Ni₇AuAl₄ (Pm, No. 6) / r²SCAN / mass per unit volume: 8.338 g cm⁻³ / mean distance to the closest neighbouring atom: 2.408 Å / lattice parameter a: 5.042 Å / b-axis lattice constant: 3.774 Å / lattice constant c: 7.493 Å / lattice angle β of the conventional cell: 91.63 degrees